First-principles data

crystal & space group & theory & remark & energy of mixing from Mg3Ir2ZnSi2 and Mg3Ir2CdSi2 in the P3m1 structure [meV/atom] \\
\hline
ordered Mg$_{1.5}$Zn$_{0.25}$Cd$_{0.25}$IrSi & Cm, no. 8 & optPBE-vdW & doubtful: it includes the strain energy of another functional's geometry & 3.265 \\